When CaY2Se2S2 [P2/m] is calculated with r2SCAN+rVV10, the K0 is 50 GPa.
We ran r2SCAN on HfNiGe [F-43m] and found that its volume is 16.4 Å^3/atom.
When AgPdYLa [F-43m, cubic] is calculated with r2SCAN, the formation energy from the elements is -0.52 eV atom⁻¹.
When Ga₂FeLa₈ [C2/m, monoclinic] is calculated with r2SCAN, the average Bader volume per La atom is 29.5 Å³, the average Bader volume per Fe atom is 29.1 Å³ and the average Bader volume per Ga atom is 33.2 Å³.
We ran r2SCAN on Eu5Zr3S12 [P-62m] and found that its magnetization is 0.83 T and its DOS spin polarization at EF is 100 %.
We ran r2SCAN on Zn₃Cu₂Sr [Cmcm, orthorhombic] and found that its Sr 4d contribution to N(EF) in states per eV per Sr atom is 0.73, its Cu 3d contribution to N(EF) in states per eV per Cu atom is 0.083 and its Zn 3d contribution to N(EF) in states per eV per Zn atom is 0.008.
When PdNiFe [I4mm, tetragonal] is calculated with r2SCAN, the spectral reflectance R(λ) at 450 nm is 62 %, the spectral reflectance R(λ) at 550 nm is 64 %, the spectral reflectance R(λ) at 633 nm is 66 % and the spectral reflectance R(λ) at 650 nm is 66 %.
We ran r2SCAN on GaDy₃O₆ [Cmc2₁, orthorhombic] and found that its 2p orbital population per O atom (occupied states) is 4.9 and its occupied O 2p band centre relative to the VBM is -1.76 eV.
When NpCa₂S₄ [Pbam, orthorhombic] is calculated with r2SCAN shifted to the HSE06 gap, the static refractive index n(0) is 2.28, the high-frequency dielectric constant is 5.18, the index of refraction at 589 nm is 2.40, the long-wavelength Δn is 0.074, the birefringence at 589 nm is 0.112 and the photon energy hν at the 1 per micron onset of direct absorption is 2.61 eV.
We ran r2SCAN+U+rVV10 on CsSrMn2Cl8 [P-3] and found that its average Bader volume per Cs atom is 38.3 Å³, its average Bader volume per Sr atom is 18.8 Å³, its average Bader volume per Mn atom is 13.0 Å³ and its average Bader volume per Cl atom is 33.9 Å³.
When Zn₃Pd₄Ni [P4/mmm, tetragonal] is calculated with r2SCAN, the DOS(EF) is 0.49 per eV per atom.
When Ba2MgAu3As4 [P-4m2] is calculated with r2SCAN, the formation energy from the elements is -0.74 eV atom⁻¹.
We ran r2SCAN on NiSc₄Ge₃ [Pmm2, orthorhombic] and found that its volume-normalised absorption cross-section of a small spherical particle in water over 400–700 nm is 16 μm²/μm³ and its volume-normalised absorption cross-section of a small spherical particle in water over 700–1350 nm is 6.5 μm²/μm³.
When RhSrO₂ [Cmcm, orthorhombic] is calculated with r2SCAN, the mean combined spin moment of each Rh atom and the polarization it induces is 0.40 μ_B.
We ran r2SCAN+rVV10 on Y₅CaTe₆ [C2/m, monoclinic] and found that its volume-normalised absorption cross-section of a small spherical particle in water over 400–700 nm is 20 μm²/μm³ and its volume-normalised absorption cross-section of a small spherical particle in water over 700–1350 nm is 24 μm²/μm³.
We ran r2SCAN on La2Au4Ga3Bi [P-4m2] and found that its mass density is 11 g cm⁻³.